Computed values

With HSE06, we obtain for Li2Ti7Nb6O30 (P3) a computed smallest direct gap of 3.93 eV, a computed fundamental gap including spin–orbit effects of 3.92 eV, a ρ of 4.35 g/cm^3 and an energy relative to competing phases of 59 meV/atom.
Calculations on TbPO4 (I41/amd) with HSE06 (remark: 4f levels left out) yield a computed smallest direct gap of 7.97 eV.